First-principles data

Crystal & Symmetry & Case & Method & Remark & Result \\
\hline
single gas-phase pair of neutral Cl and Lu atoms & - & lowest-energy electronic solution found, vs. two non-interacting atoms & scalar-relativistic r2SCAN & not checked against measurements & E$_{int}$ at R = 1.3 Å 34.64 eV; E$_{int}$ at R = 1.4 Å 21.53 eV; E$_{int}$ at R = 1.5 Å 12.57 eV; E$_{int}$ at R = 1.6 Å 6.351 eV; E$_{int}$ at R = 1.8 Å -0.925 eV; E$_{int}$ at R = 2 Å -4.188 eV \\
bare Cu(111) & - & reaction Si2Cl6 → Si(SiCl3)Cl2* + Cl* at a full inhibitor layer of butanethiol (bound by BuSH → C4H9S* + ½ H2; 6.1 per nm²), less one molecule per cell,, 1.48 nm² cell, gas at 10 Pa & transition-state theory on rev-vdW-DF2//r2SCAN+rVV10 & not checked against measurements; with estimated vibrations & log10 of the surface reaction rate constant relative to the adsorbed state, k in s⁻¹, T = 400 °C 1.0 \\
TaBr/ε-TaN(10-11) (N-terminated surface) & - & - & rev-vdW-DF2 & this method missed its lab check & formation energy relative to Ta(s), HBr(g) and H$_2$(g) -1.42 eV \\
a 3-layer stack of BN in Ab Bc Cb stacking & - & sites lettered from the bottom, anions in capitals & optB86b-vdW & not checked against measurements & interlayer distance between the facing atomic planes of layers 1 and 2 from the bottom 3.260 Å; interlayer distance between the facing atomic planes of layers 2 and 3 from the bottom 3.276 Å \\
amorphous InGaZnO4 & - & Ga atom (bonded to 5 O; 2.79 Å from the defect) at an O vacancy holding one H (charge +1; as H on metal; the missing O was bonded to 1 In, 1 Ga and 1 Zn; nearest metals Ga at 2.0 Å, In at 2.3 Å, Zn at 2.5 Å, Ga at 2.8 Å and Ga at 3.2 Å) & LAK on r2SCAN geometries & such values missed their lab check; a learned potential made the glass & C_Q(⁷¹Ga) 17.8 MHz \\
bare RuAl(110) & - & surface Ru atom (bonded to 6 Al and 4 Ru, and to N and Si of the adsorbate; 0.2 Å above the adsorbate-free surface's top heavy atom; one of 2 alike) beside intact adsorbed SiH2(NMe2)2, coverage 1.00 per nm² & r2SCAN on r2SCAN+rVV10 geometries & at best metastable, as a reacted form is lower & ground-state Bader charge of Ru -1.45 e; Bader atomic charge q(Ru) in the core-hole final state, hole charge counted -1.33 e \\
Σ29 (423)[11-2] symmetric tilt grain boundary in rock-salt MgO & - & - & HSE06 hybrid DFT & from thin grains and few k-points, so it can be tenths of an eV off & calculated band gap 4.93 eV; highest occupied level relative to the bulk valence band maximum 0.28 eV; lowest unoccupied level with respect to the bulk conduction band bottom -1.33 eV \\
fifth intermediate in the aqueous cleavage of the Si-N bond of Si(NH2)2(OH)-NHSiH3 (a cluster model of silicon nitride) by H2SO4 & - & 3 further explicit waters, etchant at 1 mol/L, its parts already together, associative path; at this point: adduct & B3LYP-D4/C-PCM & - & Si–N_LG distance (LG: leaving group) 1.972 Å \\
amorphous Al$_2$O$_3$ with 7.2 OH/nm² & - & bis(ethylcyclopentadienyl)ruthenium adsorbed on a full inhibitor layer of (dimethylamino)trimethylsilane (bound by SiMe3(NMe2) + H* → SiC3H9* + C2H7N; 2.7 per nm²), at a gas pressure of 10 Pa, in a 1.11 nm² simulation cell & transition-state theory on ωB97M-V//r2SCAN+rVV10 & not checked against measurements; one patch of a glass that a learned potential made; the slab has a lower form; with estimated vibrations & log10 of the fractional coverage of physisorbed or chemisorbed intact molecules in equilibrium with the gas at 250 °C, not counting reactions -6.7 \\
gas-phase dissociative electron attachment e⁻ + Co(NH2)(chd) → Co(chd) + NH2⁻ & - & chd: 1,3-cyclohexadiene & r2SCAN-D4//ωB97X-D3(BJ) & not checked against measurements; a ground state's spin is unsure & minimum energy thermochemically required for the reaction at 0 K 2.95 eV \\
gaseous InCl(OH) & - & name: chloro(hydroxo)indium & ωB97M-V without VV10//ωB97X-D3(BJ) & - & dipole moment 3.66 D \\
SiO$_2$(101) (α-cristobalite, single SiOH: 4.9 nm⁻²) & - & surface O atom (bonded to Si, and to Zn of the adsorbate; 0.3 Å below the adsorbate-free surface's top heavy atom) beside the adsorbed product of the step Zn-O-H* + HfCl4 → Zn-O-HfCl3* + HCl (earlier: ZnMe2 binds at O-H and loses Me as CH4, then H2O replaces the grafted group's Me with OH, releasing CH4), surface concentration Γ = 0.61 nm⁻² & PBEsol ΔSCF on r2SCAN+rVV10 geometries & its lab check passed, but had no case like this; the product may have lower forms & E$_B$(O 1s) (adsorbate-free surface E$_{vac}$ = 0, calibrated to one experimental line) 536.54 eV; O 1s chemical shift referenced to the substrate's own O 1s line -1.40 eV \\
the reaction cyclo[CH(SiCl2)CHCHCHCH]* → cyclo[CH(SiCl)CHCHCHCH]* + Cl* on Si-terminated MnP-type RhSi(011) (axes b < a < c) & - & - & RPBE//rev-vdW-DF2 & - & barrier height from the adsorbed reactant to the transition state 0.31 eV \\
the reaction CHCCCH* → CHCCC* + H* on Mo(110) & - & - & rev-vdW-DF2 & this method missed its lab check & barrier height from the adsorbed reactant to the transition state 0.90 eV; transition-state energy referenced to the vapor-phase reactant -4.91 eV \\
W(OH)2 + O⁻ channel of DEA to gaseous WO(OH)2 & - & - & r2SCAN-D4//ωB97X-D3(BJ) & not checked against measurements; a ground state's spin is unsure & minimum energy thermochemically required for the reaction at 0 K 6.52 eV \\
β-Si$_3$N$_4$(0001) with surface densities of 6.0 NH$_2$/nm² and 6.0 NH/nm² & - & etch step (*N)SiF3 + H2O(g) + H2O(g) → *NH + H2O(g) + SiF3(OH)(g) (H2O breaking the last Si-N back bond, with a second H2O as the proton's relay; once the site has reacted with 2 HF; the site also has a dative bond), 1.50 nm^2 surface supercell & r2SCAN+rVV10 & not checked against measurements; other bonds change too; the reference surface relaxed to a lower form & reaction energy from the separated reactants to the separated products -0.22 eV \\
monoclinic HfO2 & P21/c & Ru on Hf's site, net spin 1 μB at charge -1 and 0 μB at charge -2 & DD-r2SCAN & such values missed their lab check & luminescence band width at 0 K for capture of an electron by the defect with charge -1 0.51 eV \\
Ta & P4$_2$/mnm, tetragonal & interstitial Si (Si$_{i}$) diffusion & r2SCAN meta-GGA & this method missed its lab check & height of the highest saddle point above the substitutional configuration of the diffusing atom 3.72 eV \\
GaAs & F-43m, cubic & Mn substituting for Ga at the Ga core of a 30° Shockley partial, Burgers vector 1/6⟨112⟩, line along ⟨110⟩, glide plane (111), core structure: glide set, with its core atoms paired along the line, one defect per 16.0 Å of line & r2SCAN meta-GGA & this method missed its lab check in Si; includes the potential of a charged line, which depends on the cell & segregation energy to the dislocation for charge state -1, sign chosen so that positive means attraction 0.17 eV; segregation energy to the dislocation for charge state +1, sign chosen so that positive means attraction 0.91 eV \\
ruthenium (10-15) surface with adsorbed HCOO & - & cell cross-section 1.35 nm^2 & rev-vdW-DF2 & - & Φ(θ = 8.9 nm⁻²) 5.15 eV; average net Bader charge on each adsorbate at 8.9 nm^-2 -0.54 e \\
ZrO$_2$ (polar orthorhombic Pca2₁) doped with La on 6.25% of the cation sublattice and charge-balanced by vacancies on 1.56% of O sites & - & single-domain (111) epitaxial film at -1% in-plane biaxial strain, single Zr$_{30}$La$_2$O$_{63}$ SQS, 1 ∥ long axis, 3 ∥ polarization defined relative to the fluorite phase & r2SCAN+rVV10 & - & piezoelectric tensor component e33 at fixed internal coordinates 0.62 C/m²; ionic contribution to the piezoelectric coefficient e33 -2.46 C/m²; elastic constant C33 without internal-strain relaxation 418 GPa \\
anatase TiO2 with 1 Zr for Ti in 8 formula units & - & (001) film at 0% biaxial strain, space group P-42m & r2SCAN+rVV10 & not checked against measurements & O character of the VBM 0.97; Ti contribution to the conduction band minimum 0.97 \\
4H-SiC & P6$_3$mc, hexagonal & F$_{C}$ defect, k-type C site, M = 0 μB (q = +3), M = 1 μB (q = +2), metastable structure at q = +3 & HSE06 hybrid DFT & one charge is never the lowest (negative U); such values missed their lab check & reorganisation energy λ for q = +3, starting at the q = +2 equilibrium geometry 0.67 eV; electron–phonon coupling strength (Huang–Rhys factor) in charge state +3, from the geometry of charge state +2 20; effective vibrational energy ħΩ of the charge +3 state along the +3/+2 configuration coordinate 30 meV; reorganisation energy λ for q = +2, starting at the q = +3 equilibrium geometry 0.35 eV; electron–phonon coupling strength (Huang–Rhys factor) in charge state +2, from the geometry of charge state +3 9.8; effective vibrational energy ħΩ of the charge +2 state along the +3/+2 configuration coordinate 28 meV \\
clean monoclinic ZrO$_2$(-111) slab & - & surface O atom (bonded to 3 Zr; 0.9 Å below the surface's top heavy atom; one of 6 alike) & PBEsol ΔSCF on r2SCAN+rVV10 geometries & its lab check passed, but had no case like this & O 1s core ionization energy (vacuum-level reference, calibrated using one measured peak) 534.93 eV; O 1s chemical shift referenced to the substrate's own O 1s line -0.41 eV \\
intermediate in the aqueous cleavage of the Si-N bond of Si(NH2)2F-NHSiH3 (a cluster model of silicon nitride) by F⁻ & - & 1 further explicit water, etchant at 1 mol/L, associative path; at this point: adduct & B3LYP-D4/C-PCM & - & Si–N_LG distance (LG: leaving group) 1.753 Å \\
lone Mg atom on a substrate-free pristine 1T-SnS$_2$ single layer & - & - & rev-vdW-DF2 on r2SCAN+rVV10 geometries & the same calculation in r2SCAN+rVV10 missed its lab check & E$_{sheet}$ + E$_{free}$ atom − E$_{sheet}$+atom at the most stable site 2.14 eV \\
interstitial O$_2$ molecule in a-InGaZnO of composition In:Ga:Zn = 2:3:1 & - & cavity-adjacent position occupied in the 0 charge state by spin-triplet O$_2$, both O atoms uncoordinated by metal & r2SCAN meta-GGA & a learned potential made the glass; not checked against measurements, and a related check on crystals missed; one site in one model & charge-state transition level (0/-) under the CBM 0.56 eV \\
gaseous Ta(NEtMe)2 & - & name: bis(ethylmethylamido)tantalum & B2GP-PLYP-D3(BJ)//ωB97X-D3(BJ) & not checked against measurements & vertical ionisation energy (VIE) 5.65 eV \\
CH2C(O)O adsorbed on Rh(111) & - & - & optB88-vdW//rev-vdW-DF2 & the same calculation in rev-vdW-DF2 missed its lab check & energy of formation from CH$_4$(g), H$_2$O(g) and H$_2$(g) 2.20 eV \\
the gas-phase dissociative electron attachment e⁻ + GeFCl2 → GeCl2 + F⁻ & - & - & CCSD(T)//ωB97X-D3(BJ) & not checked against measurements & minimum energy thermochemically required for the reaction at 0 K -0.17 eV \\
gaseous HfCl3(NiPr2) & - & name: trichloro(diisopropylamido)hafnium & ωB97M-V//ωB97X-D3(BJ) & not checked against measurements & vertical ionisation energy (VIE) 8.74 eV; adiabatic ionisation potential (AIP) 8.23 eV; adiabatic electron affinity (EA_a) 0.61 eV; anion vertical electron detachment energy (VEDE) 1.58 eV \\
surface reaction MoO$_2$Cl$_2$(ads) + SiH$_3$(ads) → MoO$_2$Cl(ads) + SiH$_3$Cl(ads) on Si-terminated Mo$_3$Si(110) & - & - & r2SCAN+rVV10//rev-vdW-DF2 & this method puts whole depositions too far uphill & reaction energy E$_{rxn}$, non-interacting separate adsorbates -0.23 eV \\